{"compound": "Re3B", "space_group": "C2/m, #12", "system": "spin polarisation off", "method": "r²SCAN", "calculated E_g [eV]": 0.0, "experiment": "Re3B (Cmcm): band gap = 0 eV (a metal, no gap)"}
{"compound": "TlLaP2S6", "space_group": "P21/c, #14", "method": "r2SCAN+U ΔSCF, scaled to measurement", "estimated energy of the first Ce³⁺ 4f–5d absorption band [eV]": 3.36}
{"compound": "Y8Ni8RuBi7", "space_group": "F-43m, #216", "method": "r²SCAN", "largest local moment [μB]": 0.92, "saturation magnetisation μ_0M_s [T]": 0.00, "E(lowest non-FM order) − E(FM) [meV per magnetic atom]": -6}
{"compound": "monoclinic SrAl2O4", "method": "r2SCAN+rVV10", "ρ_calc [g/cc]": 3.60, "energy above the lowest-energy combination of other phases [meV atom⁻¹]": -1, "crystal binding energy relative to isolated atoms [eV/atom]": 6.33}
{"compound": "Mg3Al4Rh(HPO4)4(PO4)4·8H2O", "space_group": "P1, #1", "method": "r²SCAN", "volume [Å³/atom]": 10}
{"compound": "RbNaS", "space_group": "P4/nmm", "method": "HSE06", "calculated minimum vertical gap between the valence and conduction bands [eV]": 3.55}
{"compound": "Zr2Cu2In", "space_group": "P42/mnm, #136", "method": "r²SCAN", "remark": "the magnetic order is undecided", "largest local moment [μB]": 0.22, "saturation magnetisation μ_0M_s [T]": 0.10, "abs(P(E_F)) [%]": 10, "E(lowest non-FM order) − E(FM) [meV per magnetic atom]": 3}
{"compound": "Mg2InPN4", "space_group": "Pmn21", "method": "r2SCANh", "formation enthalpy [eV/atom]": -0.9}
{"compound": "pyrite-type RuS2", "method": "r2SCAN, without spin-orbit coupling, averaged at 300 K, over all directions", "⟨m_h*⟩ [m_e]": 1.82}
{"compound": "Zr2CoCuGe2", "space_group": "P21/m, #11", "method": "r²SCAN", "calculated E_g [eV]": 0.0}
{"compound": "Sr4PbAs4 (1 0 0)", "space_group": "P-43n, #218", "method": "r2SCAN+rVV10", "remark": "may be polar", "surface energy per unit area [J/m²]": 0.6}
{"compound": "Pt5ZnAl2", "space_group": "Cmmm", "method": "r²SCAN", "bulk modulus K [GPa]": 224}